First-principles data

With PBEsol ΔSCF on r²SCAN+rVV10 geometries, we obtain for a C atom (bonded to 2 C, and to 3 W of the surface; one of 2 alike) of intact adsorbed 3-hexyne on pristine W(110) (coverage 0.88 × 10¹⁴ cm⁻²) (remark: not checked against measurements) a core-level C 1s binding-energy shift (relative to C bonded to 2 C in gaseous hexyne, after adding the adsorbate-free surface's work function) of -0.74 eV.

Calculations on the reaction AlCpCl* → AlCl* + (Cp)* on Al-terminated RuAl(100) with RPBE//rev-vdW-DF2 (remark: no saddle, and the path may rise further) yield a peak energy of the proposed reaction pathway with respect to the adsorbed reactant of 0.54 eV.

Calculations on a short-circuited Cr(110)/wurtzite GaN(0001)/Cr(110) capacitor (8 cation planes thick, bcc Cr strained to fit the film, single domain) with RPBE on r²SCAN+rVV10 geometries (remark: the same calculation in r2SCAN+rVV10 missed its lab check; an interface reacted; sensitive to spin; carriers spilled into the film in r2SCAN+rVV10, so barriers and fields reflect a pinned band edge, not the interface; includes any change in the interface's bonding) yield a Φ_n(P away from electrode) − Φ_n(P toward electrode) of -1.44 eV.

Calculations on Cu on Ga's site in zinc-blende GaP (F-43m) (with the pure elements as reservoirs) with HSE (remark: not checked against measurements) yield a formation energy ΔE_f with the Fermi level at the center of the bandgap of 1.57 eV, a stable charge state q at midgap E_F of -2 e, a defect formation energy ΔH_D,q (q = 0, E_F = E_V) of 2.60 eV, a defect formation energy ΔH_D,q (q = -1, E_F = E_V) of 2.94 eV and a defect formation energy ΔH_D,q (q = -2, E_F = E_V) of 3.83 eV.

Calculations on an O atom (bonded to 1 In and 2 Ga; 3.26 Å from the defect) at interstitial H (charge +1; as a hydroxyl; nearest metals Ga at 2.6 Å, In at 2.8 Å, Ga at 2.9 Å, Zn at 3.0 Å and Zn at 3.4 Å) in low-density amorphous InGaZnO4 (4.75 g/cm³) with r²SCAN (remark: such values missed their lab check; a learned potential made the glass) yield a ¹⁷O quadrupole coupling constant (C_Q) of -5.46 MHz and an asymmetry parameter of the nuclear quadrupole interaction of 0.67.

Calculations on CHCHCCHC(ads) on Ni(111) with optB88-vdW//rev-vdW-DF2 (remark: the same calculation in rev-vdW-DF2 missed its lab check) yield a ΔE_f [CH4(g)/H2(g) reference] of 5.79 eV.

Calculations on polar orthorhombic (Pca21) HfO2 with Al on 6.25% of the cation sites and compensating vacancies on 1.56% of the O sites (clamped to the polar phase's (001) plane at +3% biaxial strain, in its own lowest orientation, one quasi-random Hf30Al2O63 cell) with HSE06 on r²SCAN+rVV10 geometries (remark: not checked against measurements) yield an energy difference ΔE w.r.t. the monoclinic (m) film of 92.3 meV per formula unit.

With HSE, we obtain for Pca21-phase HfO2 doped with 3.12% Y and 3.12% Sc (cation-site basis) and containing 1.56% compensating O vacancies (O-site basis) (no applied stress, one SQS realization with cell contents Hf30YScO63) (remark: not checked against measurements) a Hill average of the bulk modulus, K_H of 215 GPa and a VRH shear modulus of 110 GPa.

Calculations on Pca2₁ ZrO2 with 3.12% Y on cation sites and 1.56% F on anion sites (no applied stress, one SQS realization with cell contents Zr31YO63F) with GGA-PBEsol (remark: not checked against measurements) yield a lattice parameter a of 5.264 Å, a lattice constant b of 5.060 Å and a unit-cell dimension along the c axis of 5.083 Å.

Calculations on the reaction SiH2Cl2(g) → SiH2Cl* + Cl* (dissociative adsorption) at two neighbouring top atoms (bare C and bare C) on 4H-SiC(000-1) with H on all other sites (A = 0.98 nm² per surface cell) with rev-vdW-DF2//r²SCAN+rVV10 (remark: not checked against measurements) yield a reaction energy ΔE, separated reactants → product of -2.97 eV.

With rev-vdW-DF2//r²SCAN+rVV10, we obtain for the reaction MoO2Cl2 → MoO2Cl* + Cl* at a full inhibitor layer of acetylacetone (enol) (bound by Hacac → C5H7O2* + ½ H2; 3.3 per nm²) on bare Mo(110) surface (A = 1.54 nm² per cell) (remark: not checked against measurements; an unconfirmed saddle; the adsorbed precursor is ionized, so this holds only at about one per cell) a barrier height measured from the adsorbed state of 1.33 eV.

Calculations on O3 on an otherwise clean Ta(110) surface (coverage 0.81 per nm², reacted: split into 3 × O (on Ta), 2 O-O bonds opened) with vdW-DF2 (remark: the same calculation in r2SCAN+rVV10 missed its lab check) yield a reaction energy for chemisorption from the gas, with reaction at the surface (negative = exothermic) of -16.59 eV.

Calculations on an excess oxygen atom in a-Ta50Si20N30 (average over simulation cells, without tunneling correction) with r²SCAN + harmonic transition-state theory (remark: not checked against measurements; the glass itself settled at a site, which makes this unsure; for H in metallic glasses such barriers are mostly above the measured ones; a learned potential made the glass; may be off by several orders of magnitude) yield a log10 diffusivity (m²/s, 25 °C) of -44.6, a log10 diffusivity (m²/s, 100 °C) of -37.0 and a log10 diffusivity (m²/s, 400 °C) of -23.5.

With rev-vdW-DF2, we obtain for CHCHCH(ads) on Cu(111) a sum of net atomic Bader charges over the adsorbate of -0.79 e, a work function change upon adsorption at one adsorbate per 0.9 nm² of -0.42 eV and a highest-frequency harmonic mode of the adsorbate of 2966 1/cm.

Calculations on an interstitial oxygen atom in Ag (silver) (Fm-3m) with RPBE (remark: not checked against measurements) yield a formation energy relative to the most stable O site of 0.00 eV.

Calculations on Si on Ir's site at the top of the slip by 1/6[11-2] on (111) in Ir (Fm-3m) with r²SCAN yield a QTAIM charge of Si in the site adjacent to the fault plane of 1.00 e, a nearest-neighbour distance of Si at the site closest to the fault plane of 2.615 Å, a QTAIM charge of Si at a site remote from the fault of 1.00 e, a nearest-neighbor distance of Si far from the fault of 2.691 Å and a relaxation volume at a bulk-like site far from the fault plane of -1.8 Å³.